First-principles data

LDA gives neutral antisite sulfur on the selenium sublattice (SSe) (site 2 of 3) in rhombohedral Cd₃Zn₄S₄Se₃ (R3m, no. 160) (42-atom cell) a theoretical largest eigenvalue gap in the neighborhood of the Fermi level of 0.707 eV and a theoretical gap between the highest occupied and lowest unoccupied levels of 0.707 eV.
HSE06 gives neutral antisite selenium on the sulfur sublattice (SeS) (site 6 of 7) in rhombohedral Cd₇HgS₇Se (R3m, no. 160) (48-atom cell) a theoretical largest eigenvalue gap in the neighborhood of the Fermi level of 1.102 eV and a theoretical gap between the highest occupied and lowest unoccupied levels of 1.102 eV.
HSE06 predicts that a substitutional arsenic impurity at the sulfur site (AsS) (site 2 of 4) in monoclinic rubidium indium sulfide (RbIn₅S₈) (C2/m, no. 12) (12.5% As) (remark: doubtful: a missing or small moment may come from starting with too little spin, or none) has a theoretical largest eigenvalue gap in the neighborhood of the Fermi level of 0.738 eV, a cell spin magnetic moment of 0.000 Bohr magnetons and a largest atomic spin magnetic moment of 0.000 Bohr magnetons.
HSE06 gives monoclinic Ge₇S₃Se₂Te₂ (Cm, no. 8) a theoretical largest eigenvalue gap in the neighborhood of the Fermi level of 0.452 eV and a theoretical gap between the highest occupied and lowest unoccupied levels of 0.452 eV.
PBEsol predicts that trigonal CdZn₃S₃Se (P3m1, no. 156) has a theoretical largest eigenvalue gap in the neighborhood of the Fermi level of 0.698 eV and a theoretical gap between the highest occupied and lowest unoccupied levels of 0.698 eV.
HSE06+D3(BJ) predicts that orthorhombic Ga₄TeSe₃ (Pmn2₁, no. 31) has a theoretical largest eigenvalue gap in the neighborhood of the Fermi level of 1.556 eV and a theoretical gap between the highest occupied and lowest unoccupied levels of 1.556 eV.
PBEsol predicts that a neutral vacancy on the germanium sublattice (VGe) in tetragonal SnGeSe₄ (P-42c, no. 112) (24-atom cell) has a theoretical largest eigenvalue gap in the neighborhood of the Fermi level of 0.574 eV and a theoretical gap between the highest occupied and lowest unoccupied levels of 0.574 eV.
HSE06+D3(BJ) gives a substitutional phosphorus impurity at the selenium site (PSe) (site 2 of 4) in trigonal In₂GaSe₂S (P3m1, no. 156) (1 in 16) a theoretical largest eigenvalue gap in the neighborhood of the Fermi level of 0.981 eV, a theoretical gap between the highest occupied and lowest unoccupied levels of 0.000 eV, a cell spin magnetic moment of 1 Bohr magnetons and a largest atomic spin magnetic moment of 0.236 Bohr magnetons.